## reaction Ru(cyclo[CH2CHCHCHCHCH])* → Ru* + cyclo[CH2CHCHCHCHCH]* on Ru(0001) precovered with 9.8 O per nm², 1.02 nm² cell
r2SCAN+rVV10//rev-vdW-DF2 results
remark: the same calculation in rev-vdW-DF2 missed its lab check on clean surfaces' barriers; the barrier may be too high, as the path starts above the reactants' lowest state; the layer rearranges into a higher form than its reference, and a lower one may exist; the clean surface's value is doubtful; DFT didn't follow the whole path; it binds differently on the clean surface
ETS(covered) − ETS(clean), both relative to the gas phase: 2.40 eV

## F–H bond scission in adsorbed HF on Mo(321) with a F precoverage of 10.8 × 10^14 cm⁻², 1.11 nm² cell
r2SCAN+rVV10//rev-vdW-DF2 results
remark: the same calculation in rev-vdW-DF2 missed its lab check on clean surfaces' barriers; the barrier may be too high, as the path starts above the reactants' lowest state; it binds differently on the clean surface
ETS(covered) − ETS(clean), both relative to the gas phase: 0.85 eV

## the reaction Ir(EtCp)(cod)* → Ir(cyclo[CCH2CH2CHCHCH2CH2CH])(EtCp)* + H* on Ir(111) precovered with 5.6 NH per nm², 1.61 nm² cell, cod: 1,5-cyclooctadiene
RPBE//rev-vdW-DF2 results
remark: the layer has a lower arrangement that the search missed; the layer rearranges into a higher form than its reference, and a lower one may exist; the search may have missed a lower arrangement of the layer; it binds differently on the clean surface
ETS(covered) − ETS(clean), both relative to the gas phase: 1.13 eV

## reaction Al(Me-amd)* → Al* + Me-amd* on Al-terminated θ-CuAl2(001) precovered with 10.9 Al per nm², 1.46 nm² cell, Me-amd: N,N'-dimethylacetamidinate
RPBE//rev-vdW-DF2 results
remark: the saddle has no imaginary mode on a rigid slab; the surface itself rearranges
ETS(covered) − ETS(clean), both relative to the gas phase: -0.19 eV

## dissociation of adsorbed C2H2 into 2 adsorbed CH on Rh(111) at an O precoverage of 11.9 nm⁻², 1.01 nm² cell
optB88-vdW//rev-vdW-DF2 results
remark: the same calculation in rev-vdW-DF2 missed its lab check on clean surfaces' barriers; the layer rearranges into a higher form than its reference, and a lower one may exist; the clean surface's value is doubtful
ETS(covered) − ETS(clean), both relative to the gas phase: 2.12 eV

## surface reaction MoBr(ads) → Mo(ads) + Br(ads) on tetragonal MoSi2(112) (Si-terminated, O precoverage 12.1 nm⁻²), 1.24 nm² cell
rev-vdW-DF2 results
remark: this method missed its lab check on clean surfaces' barriers; the layer has a lower arrangement that the search missed; the surface itself rearranges; the layer rearranges into a higher form than its reference, and a lower one may exist; may include a further rebuilding of the surface
ETS(covered) − ETS(clean), both relative to the gas phase: 0.93 eV

## reaction SiCH3* → CH3* + Si* on Co/Si-terminated CoSi(100) precovered with 7.7 O per nm², 1.17 nm² cell
r2SCAN+rVV10//rev-vdW-DF2 results
remark: the same calculation in rev-vdW-DF2 missed its lab check on clean surfaces' barriers; the layer has a lower arrangement that the search missed; the surface itself rearranges; the energy of spin polarization is rev-vdW-DF2's; counts from the reactant's rearranged layer; the slab's lower magnetic state isn't used
ETS(covered) − ETS(clean), both relative to the gas phase: 0.23 eV

## reaction Al(CH3)3* → Al(CH3)2* + CH3* on Al/Ni-terminated NiAl(110) precovered with 3.2 CH2CHCH2 per nm², 0.94 nm² cell
RPBE//rev-vdW-DF2 results
remark: the saddle has no imaginary mode on a rigid slab; it binds differently on the clean surface
ETS(covered) − ETS(clean), both relative to the gas phase: 1.21 eV

## H loss from Si2H6* to form SiH3SiH2* and H* on the Si-terminated (111) facet of C54-type TiSi2 already bearing 8.8 Br adatoms per nm², 1.36 nm² cell
RPBE//rev-vdW-DF2 results
remark: the layer has a lower arrangement that the search missed; the surface itself rearranges; the search may have missed a lower arrangement of the layer; may include a further rebuilding of the surface; the layer is metastable; it binds differently on the clean surface
ETS(covered) − ETS(clean), both relative to the gas phase: 2.08 eV